Simulation summary

Q: What does DFT (r2SCAN) give for TiSnO4 [I-4m2, tetragonal] (at 600 K)?
A: The κ_L along a is 5.3 W/(m K), the b-axis lattice thermal conductivity is 5.3 W/(m K) and the lattice part of the thermal conductivity along c is 2.8 W/(m K).

Q: What does hybrid DFT (HSE06) give for SrAgSb [P63/mmc, hexagonal]?
A: The electronic part of the relative permittivity (ε_el) is 11.9, the refractive index is 3.45, the birefringence δ is 0.521, the normal-incidence reflectance below the band gap is 0.303 and the electronic polarizability α_e is 15.7 Å³ per formula unit.

Task: estimate the DFT (r2SCAN) result for sperrylite (platinum diarsenide).
Answer: first moment of the normalized platinum partial phonon density of states 145 cm-1 and first moment of the normalized arsenic partial phonon density of states 217 cm-1

Task: estimate the DFT (r2SCAN) result for Mo2GaC MAX phase [P63/mmc].
Answer: free-carrier plasma frequency 5.2 eV, root-mean-square Fermi velocity 0.50 ×10⁶ m/s, ω_log 20 meV, α²F(ω)/ω-weighted RMS phonon energy 31 meV, electron-phonon coupling constant λ times mean square phonon energy 830 meV² and phonon energy at 50% of the integrated e-ph coupling strength λ 19 meV

Task: estimate the DFT (r2SCAN) result for gamma-triphosphorus pentanitride (at 300 K).
Answer: κ_L along a 190 W/(m K), b-axis lattice thermal conductivity 44 W/(m K) and lattice part of the thermal conductivity along c 31 W/(m K)

Q: What does r2SCAN+rVV10 give for BiS2 (bismuth disulfide) [C2/m, monoclinic] (at 300 K)?
A: The κ-weighted median phonon group velocity for transport along the most conductive direction is 1.3 km s⁻¹ and the κ-weighted median phonon lifetime for transport along the most conductive direction is 8.6 ps.

Task: estimate the r2SCAN with spin–orbit coupling result for free holes in AgPSe [Pnma, orthorhombic] (remark: The undoped crystal's own electrons and holes change the coefficient by 10 μV/K or more up to 10²⁰ per cm³ at 300 K, up to 10²⁰ at 600 K and up to 10²¹ at 900 K, and the second set's often at heavier doping and lower temperature too. Those values, of which some even have their sign reversed, hang on the overlap, and on giving electrons and holes the same relaxation time. r2SCAN can close a real gap. HSE06 gives these bands a gap of 0.02 eV).
Answer: S (300 K, doping 1e+18 cm⁻³) -33 uV/K, S (300 K, doping 1e+19 cm⁻³) -32 uV/K, S (300 K, doping 1e+20 cm⁻³) -22 uV/K and S (300 K, doping 1e+21 cm⁻³) 31 uV/K

Task: estimate the r2SCAN+rVV10 result for Cs2Sn2O3 [Pnma, orthorhombic] (at 300 K).
Answer: κ-weighted median phonon group velocity for transport along the most conductive direction 1.6 km s⁻¹ and κ-weighted median phonon lifetime for transport along the most conductive direction 12 ps